Calculated properties

At the DFT-HSE06 level, the (11-20) surface of NiB4 in R-3m (10.1 Å film) shows an electronic density of states near the Fermi level (within about 0.2 eV) of 0.154 states/eV per atom.
According to EAM (force field), monoclinic Co₄PdPt₃ in #8 has an elastic-constant Debye temperature T_D of 266.2 K.
At the r2SCAN+rVV10 level, Sc substituting for Cr in C40 CrSi2 in P6222 (1 in 9) shows a calculated energy separation between the highest filled and lowest empty states of 0.000 eV.
According to DFT-PBEsol, Vac_Sb[0] in triclinic SrPt₅Sb in #2 (42-atom supercell, referenced to the pure elements) has a formation energy E_f of 3.24 eV.
According to PBEsol+SOC, Cu3Au-type VPt₃ has an electronic density of states near the Fermi level (within about 0.4 eV) of 1.028 states/eV per atom, a maximum local spin moment of 1.378 Bohr magnetons and a maximum absolute local orbital moment of 0.033 Bohr magnetons. When VPt3 (phase not stated) is measured, the ordered moment is 1 μB (for V, 1.7 K, atomically ordered).
At the DFT-r2SCAN level, tetragonal Y₂Ti₂O₅S₂(101) in #139 (11.1 Å thick film) shows an electron affinity (EA) of 3.72 eV.
According to DFT-r2SCAN, Sb_Bi in hexagonal CaCuBi in #186 (1/8 substitution) (remark: doubtful: it relaxed to a cell whose proportions differ from the given one's by over 8%) has a substitution energy of -0.63 eV.
At the DFT-PBEsol level, hexagonal CaPt₂ in #194 shows a heat of formation of -0.86 eV/atom.
According to DFT-HSE06, Bi_S (site 2 of 2) in a sheet of Sn₃S₅Se (1/20 substitution) (remark: doubtful) has a valence band maximum below the vacuum level of 5.91 eV.
At the PET-OMat-S (machine-learned potential) level, hexagonal UPtIn(10-10) in #189 (18.9 Å thick film) shows a surface formation energy of 1.20 J m⁻².
At the DFT-r2SCAN level, tetragonal CsCo₂S₂(101) in #139 (3.6 Å thick film) shows an average distance from each atom to its closest neighbor of 2.396 Å, a geometric slab thickness excluding atomic radii of 2.716 Å and a shortest interatomic distance of 2.116 Å.
According to DFT-HSE06, tetragonal ZrTi₂Mn(110) in #123 (6.4 Å thick film) has a calculated energy band gap of 0.00 eV.
At the BEEF-vdW level, the (010) surface of RuNi4 in Immm (3.5 Å film) shows a workfunction of 5.19 eV.
At the DFT-PBEsol level, Bᵢ[0] in tetragonal Zr₂PdAu₃ in #99 (24-atom supercell, referenced to the pure elements) shows a formation energy E_f of 0.52 eV.
At the r2SCAN+D4 level, a neutral Ga vacancy (site 6 of 6) in InGa6P7 in R3m (42-atom cell) (remark: doubtful: the moment doesn't fit the electron count, so bands are partly filled on this k-mesh) shows a M_tot per cell of 2.111 Bohr magnetons and a maximum local spin moment of 0.311 Bohr magnetons.
According to r2SCAN+rVV10, V substituting for Cu in 2H-YCuO2 in P63/mmc (1 in 8) has a M_tot per cell of 2 Bohr magnetons and a maximum local spin moment of 1.500 Bohr magnetons.
According to PET-MAD-S 1.6 (machine-learned potential), monoclinic Ba₄SnSi₂Ge₉ in #8 has a K_0 of 35 GPa.
According to r2SCAN+D3(BJ), a 2D slab of monoclinic N₂S₃Cl₂ in #4 (3 ML) has an effective mass of electrons of 1.02 m0.
At the DFT-r2SCAN level, Vac_Sn[0] (site 2 of 2) in monoclinic PdAgCu₄Sn₂ in #6 (32-atom supercell, referenced to the pure elements) shows a formation energy E_f of 1.67 eV.
According to DFT-PBEsol, orthorhombic Ba₃Ag₅ in #63 has a volume per atom of 28.7 A^3/atom.
At the HISS level, Ba2Ga3Si in Fmmm shows an electronic density of states near the Fermi level (within about 0.4 eV) of 0.316 states/eV per atom.
At the DFT-HSE06 level, orthorhombic HgGeSe(100) in #31 (9.7 Å thick film) shows a valence band maximum below the vacuum level of 4.91 eV.
According to DFT-PBEsol, Al_Pb[0] (site 2 of 2) in rhombohedral NaAlPb₂O₆ in #146 (cell size N_atoms = 40) has a M_tot per cell of 1 Bohr magnetons and a maximum local spin moment of 0.172 Bohr magnetons.
At the rVV10 level, substitutional vanadium on the Ta site (site 2 of 2) in monoclinic HfZrTa₂Se₈ in #8 (1/4 substitution) shows an electronic density of states near the Fermi level (within about 0.4 eV) of 0.407 states/eV per atom, a near-E_F spin polarization of 26.19 %, a M_tot per cell of 2.158 Bohr magnetons and a maximum local spin moment of 1.742 Bohr magnetons.
According to rVV10, triclinic W₂TiMoTe₈ in #1 has an electronic density of states near the Fermi level (within about 0.4 eV) of 0.506 states/eV per atom.
According to DFT-PBEsol, Re_Ga in hexagonal GaN (1/18 substitution) has a substitution energy of 5.23 eV.
According to DFT-r2SCAN, monoclinic CsAgAu₂Se₂ in #12 has a lattice parameter along the a axis of 10.17 Å, a b-axis length of 6.498 Å and a cell parameter along the c axis of 5.875 Å.
At the HISS level, β-Nb₂C in #162 shows an electronic density of states near the Fermi level (within about 0.4 eV) of 0.315 states/eV per atom.
According to MACE-MPA-0 (machine-learned potential), In_La[0] (next to 2 In and 10 La) in cubic La₇In in #225 (supercell of 32 atoms, under lanthanum-rich conditions) has a formation energy E_f of 0.28 eV.
At the PET-OMat-S (machine-learned potential) level, Zr_Ta (site 5 of 5) in monoclinic Ta₅C₂N₃ in #8 (1/15 substitution) shows a substitution energy of 0.41 eV.
According to DFT-HSE06, a film, in (010) orientation, of TaWMo₂ (around 9 Å in thickness, indices relative to the ordered structure's axes, outermost Mo exchanged for Nb) has an electronic density of states near the Fermi level (within about 0.2 eV) of 0.585 states/eV per atom.
At the DFT-r2SCAN level, Vac_Sc[0] in orthorhombic ScNi₄Ga in #65 (cell size N_atoms = 36) shows an electronic density of states near the Fermi level (within about 0.4 eV) of 0.736 states/eV per atom.